First-principles data

crystal, symmetry, method, result
BaOPbS, Pca2₁, r2SCAN+rVV10, cell volume per atom 26 Å³ per atom
Ge₂La₆STe₃, C2/m, r2SCAN+rVV10, real permittivity ε′ at 633 nm 5.2; imaginary part of the dielectric function at 633 nm 6.6
Ca3RuC4, C2/m, r2SCAN, Im ε_inter at ħω = 3 eV 10; Im ε_inter at ħω = 5 eV 3.4
Ag₂GeS₂Se, Cmc2₁, r2SCAN+SOC, spin-splitting energy ΔE (VB) 29 meV; conduction-band spin splitting 2 meV; conduction-band spin-splitting coefficient α 0.22 eV Å